First-principles data

## cubic Cu3LaO4 (Pm-3n)
r2SCAN+U results
nearest neighbours (Cu–O): 2.04 Å
nearest neighbours (La–O): 2.50 Å

## monoclinic InLaSe3Zn (P2_1/m)
r2SCAN+rVV10 results
quadrupole coupling size (Zn): 6.70 MHz
highest NQR line (Zn): 1.98 MHz
field gradient Vzz (In): -5.70 ×10²¹ V/m²
field gradient's asymmetry (In): 0.89
quadrupole coupling size (In): 106 MHz
highest NQR line (In): 16.5 MHz

## tetragonal CaFeGe2Ni (I-4m2)
r2SCAN meta-GGA results
energy of formation: -0.41 eV per atom

## orthorhombic ordered Rb0.8K0.2H (Immm)
r2SCAN+rVV10 results
nearest neighbours (K–H): 2.86 Å
nearest neighbours (Rb–H): 2.92 Å

## triclinic C4H7N5O (P-1)
r2SCAN+rVV10 shifted to the HSE06 gap results
onset of direct absorption at 1 per μm: 4.20 eV
computed onset above band gap: 0.35 eV
onset of direct absorption at 10 per μm: 4.33 eV
direct absorption at 589 nm: 0.00 per μm
efficiency of an ideal solar cell 0.5 μm thick by direct absorption: 0.0 %

## orthorhombic CoSc8Sn2 (Immm)
r2SCAN meta-GGA results
site moments (Co): -1.06 μB
site moments (Sn): -0.08 μB

## orthorhombic Cd2(C4O4)(OH)2 (Pbca)
r2SCAN+rVV10 results
elastic constant (C44): 25.9 GPa
elastic constant (C55): 22.1 GPa
elastic constant (C66): 35.2 GPa

## tetragonal Sc2Zn5Zr (I4/mmm)
r2SCAN meta-GGA results
nearest neighbours (Zn–Zn): 2.76 Å
nearest neighbours (Zr–Zn): 2.76 Å
nearest neighbours (Sc–Zn): 2.78 Å